Computed values

formula; space group; theory; result; measured
GaAlFeMnF10; Cm; GGA-PBE; mean atomic volume 13 A^3/atom; -
rock-salt RbF; -; r²SCAN; calculated E_gap 6.1 eV; band gap 10.4 eV